Computed values

formula & symmetry & case & method & V_La hopping barrier E$_{mig}$ for the easiest percolating pathway [eV] \\
\hline
La$_{2}$O$_{9}$Ti$_{3}$ & P$\bar{3}$c1, No. 165 & ion: La, by: vacancy, directions: 1 & r2SCAN (on a learned potential's structures, which DFT didn't relax again where its forces were small, with any size correction from that potential's own relaxations) & 4.68 \\